First-principles data

A sheet of CoTeBr (Pmmn) (2 layers) was studied in r²SCAN, where its workfunction equals 5.99 eV. Within r²SCAN, a (100)-oriented surface of Bi2 F2 O1 Sr2 Ti2 (I4/mmm, No. 139) (8.1 Å thick film) is found to have an average nearest-neighbor distance of 2.349 angstrom, a film thickness t from the outermost nuclear positions of 6.661 angstrom and a smallest interatomic separation of 1.920 angstrom. Within HSEsol, a neutral Mg antisite on the Zr site (Mg_{Zr}) (12-fold site) in Bi2 Mg1 Zr6 (P31m, No. 157) (calculated in a cell of 27 atoms) is found to have a near-Fermi-level density of states (DOS, window half-width ≈ 0.4 eV) of 0.543 states/eV per atom. A neutral missing Nb atom (V_{Nb}) (site 2 of 5) in Mo1 Nb10 (C2/m, No. 12) (calculated in a cell of 33 atoms) was studied in r²SCAN, where its average outward relaxation of the first-neighbor shell around the defect equals -0.041 angstrom and its maximum host-atom displacement Δr_max equals 0.189 angstrom.